crystal, symmetry, method, result
NbNiIrAl, "I-4m2, tetragonal", r2SCAN, μ0M 0.21 T; spin polarization P at the Fermi energy -34 %
Li3WF7, R3m, r²SCAN+U, μ0M 0.18 T
CoCr3(PO4)6, P1, r²SCAN+U, μ0M 0.20 T; spin polarization P at the Fermi energy 100 %
Na2Np2HfS6, C2/m, r2SCAN, μ0M 0.34 T
TiTaNi, "Fmmm, orthorhombic", r2SCAN, μ0M 0.036 T; spin polarization P at the Fermi energy -10 %
Na2CrHf2Te6, "C2/m, monoclinic", r²SCAN+rVV10, μ0M 0.14 T; spin polarization P at the Fermi energy 22 %
Nb3Fe8Pt, "P3m1, trigonal", r2SCAN, μ0M 1.27 T; spin polarization P at the Fermi energy 8 %
Cs3Pu2Cl8, "P-1, triclinic", r²SCAN+U, μ0M 0.25 T
Ba3In, "P63/mmc, hexagonal", r2SCAN, μ0M 0.053 T; spin polarization P at the Fermi energy -7 %
La2MgIrO6, "R-3, rhombohedral", r2SCAN, μ0M 0.095 T; spin polarization P at the Fermi energy -100 %
MgMnCu4In2, "P4/mmm, tetragonal", r2SCAN, μ0M 0.39 T; spin polarization P at the Fermi energy -7 %
NaTl2Cu2F6, "C2/m, monoclinic", r2SCAN, μ0M 0.066 T; spin polarization P at the Fermi energy -100 %